Simulation summary

Task: estimate the DFT-PBEsol result for Co2(AsO4)Cl (P21/m, No. 11).
Answer: maximum local magnetic moment 2.34 μB, μ_0M 0.00 T and FM stabilisation energy against the most favourable competing order -41 meV per magnetic atom

Q: What does DFT-r2SCAN give for orthorhombic perovskite GdGaO3?
A: The E(lowest non-altermagnetic order) − E(lowest altermagnetic order) is -0.6 meV per magnetic atom.

Q: What does G₀W₀@r2SCAN give for rutile SnO2?
A: The smallest vertical quasi-particle gap at the G₀W₀ level with an r²SCAN reference is 3.42 eV and the energy difference between the lowest direct and fundamental quasiparticle gaps (G₀W₀, r²SCAN starting point) is 0.00 eV.
In experiments on it, the band gap is 3.6 eV (bulk).

Task: estimate the DFT-r2SCAN result for the (2-1-16) surface plane of LuGa(BO3)2 (R-3, No. 148).
Answer: surface energy σ 1.09 J m⁻²